amorphous In-Ga-Zn-O (In:Ga:Zn = 1:3:6), Zn atom (bonded to 4 O; 3.77 Å from the defect) at an O vacancy holding one H (charge +1; as H on metal; the missing O was bonded to 1 In, 1 Ga and 2 Zn; nearest metals Ga at 1.9 Å, Zn at 2.0 Å, Zn at 2.4 Å, In at 2.8 Å and Zn at 3.6 Å) by LAK on r²SCAN geometries (remark: such values missed their lab check; a learned potential made the glass) → ⁶⁷Zn C_Q -15.9 MHz
amorphous InGaZnO₄ generated with a cooling rate of 3 K/ps, Zn atom (bonded to 4 O at 1.96 to 2.13 Å), quenched, defect-free, sample ID 3 by HSE06 on r²SCAN geometries (remark: such values missed their lab check; a learned potential made the glass) → ⁶⁷Zn C_Q 26.9 MHz
amorphous In-Ga-Zn-O (In:Ga:Zn = 1:1:4), Zn atom (bonded to 4 O at 1.94 to 2.02 Å), quenched, defect-free, sample ID 1 by LAK on r²SCAN geometries (remark: such values missed their lab check; a learned potential made the glass) → ⁶⁷Zn C_Q 23.6 MHz
amorphous In-Ga-Zn oxide (In:Ga:Zn = 2:1:1), Zn atom (bonded to 3 O at 1.83 to 1.92 Å), defect-free, quenched sample 1 by HSE06 on r²SCAN geometries (remark: such values missed their lab check; a learned potential made the glass) → ⁶⁷Zn C_Q 58.1 MHz
amorphous In-Ga-Zn-O (In:Ga:Zn = 4:2:3), Zn atom (bonded to 4 O at 1.90 to 2.35 Å), quenched, defect-free, sample ID 4 by r²SCAN with semicore states (remark: such values missed their lab check; a learned potential made the glass) → ⁶⁷Zn C_Q 32.2 MHz
amorphous In-Ga-Zn-O (In:Ga:Zn = 5:1:3), Zn atom (bonded to 5 O; to 4 O without the defect; 3.24 Å from the defect) at an O vacancy (charge 0; the missing O was bonded to 4 In; nearest metals In at 1.7 Å, In at 1.9 Å, In at 2.1 Å, In at 2.6 Å and Zn at 3.2 Å) by DFT-r2SCAN (remark: such values missed their lab check; a learned potential made the glass; it may ionize in a larger cell) → ⁶⁷Zn C_Q 8.8 MHz, asymmetry η_Q of the quadrupole coupling tensor 0.87
amorphous In-Ga-Zn oxide (In:Ga:Zn = 1:1:2), Zn atom (bonded to 4 O; 2.61 Å from the defect) at an O vacancy (charge 0; the missing O was bonded to 1 In, 1 Ga and 2 Zn; nearest metals Zn at 1.8 Å, Ga at 2.1 Å, In at 2.5 Å, Zn at 2.6 Å and Zn at 2.9 Å) by HSE06 on r²SCAN geometries (remark: such values missed their lab check; a learned potential made the glass) → ⁶⁷Zn C_Q 41.7 MHz
amorphous In-Zn oxide (In:Zn = 1:3), Zn atom (bonded to 4 O; 2.62 Å from the defect) at interstitial H (charge -1; as H on metal; nearest metals In at 2.0 Å, In at 2.1 Å, Zn at 2.4 Å, Zn at 2.6 Å and Zn at 2.7 Å) by DFT-r2SCAN (remark: such values missed their lab check; a learned potential made the glass; usually not the lowest form at this charge) → ⁶⁷Zn C_Q 14.7 MHz, asymmetry η_Q of the quadrupole coupling tensor 0.43
amorphous In-Ga-Zn-O (In:Ga:Zn = 2:1:2), Zn atom (bonded to 4 O at 1.91 to 2.07 Å), quenched, defect-free, sample ID 1 by LAK on r²SCAN geometries (remark: such values missed their lab check; a learned potential made the glass) → ⁶⁷Zn C_Q 21.4 MHz
amorphous In-Ga-Zn-O (In:Ga:Zn = 1:3:2), Zn atom (bonded to 4 O; 2.97 Å from the defect) at interstitial H (charge -1; as a hydroxyl; nearest metals Ga at 2.4 Å, Zn at 2.6 Å, In at 2.9 Å, Zn at 3.0 Å and Zn at 3.0 Å) by LAK on r²SCAN geometries (remark: such values missed their lab check; a learned potential made the glass; metals trap two of the electrons, and in HSE06 such forms are almost never as stable as charge +1; includes a lasting rearrangement of the glass) → ⁶⁷Zn C_Q -32.2 MHz
amorphous In-Zn-O with In:Zn = 1:5, Zn atom (bonded to 5 O; 3.76 Å from the defect) at an O vacancy (charge +2; the missing O was bonded to 4 Zn; nearest metals Zn at 1.9 Å, Zn at 2.0 Å, Zn at 2.1 Å, Zn at 2.5 Å and Zn at 2.9 Å) by HSE06 on r²SCAN geometries (remark: such values missed their lab check; a learned potential made the glass) → ⁶⁷Zn C_Q 13.4 MHz
amorphous In-Ga-Zn oxide (In:Ga:Zn = 5:1:6), Zn atom (bonded to 4 O; 2.56 Å from the defect) at interstitial H (charge +1; as a hydroxyl; nearest metals Zn at 2.6 Å, In at 2.7 Å, In at 2.7 Å, In at 2.9 Å and Zn at 2.9 Å) by DFT-r2SCAN (remark: such values missed their lab check; a learned potential made the glass; the sign means little, as η is near 1) → ⁶⁷Zn C_Q -22.4 MHz, asymmetry η_Q of the quadrupole coupling tensor 0.96
amorphous In-Ga-Zn oxide (In:Ga:Zn = 2:1:3), Zn atom (bonded to 5 O; 2.74 Å from the defect) at interstitial H (charge -1; as a hydroxyl; nearest metals In at 2.5 Å, Zn at 2.7 Å, In at 2.8 Å, In at 2.8 Å and In at 3.1 Å) by DFT-r2SCAN (remark: such values missed their lab check; a learned potential made the glass; it may ionize in a larger cell; metals trap two of the electrons, and in HSE06 such forms are almost never as stable as charge +1; includes a lasting rearrangement of the glass) → ⁶⁷Zn C_Q 14.8 MHz, asymmetry η_Q of the quadrupole coupling tensor 0.35
amorphous In-Zn-O with In:Zn = 1:2, Zn atom (bonded to 4 O at 1.89 to 2.11 Å), quenched, defect-free, sample ID 2 by LAK on r²SCAN geometries (remark: such values missed their lab check; a learned potential made the glass) → ⁶⁷Zn C_Q 28.9 MHz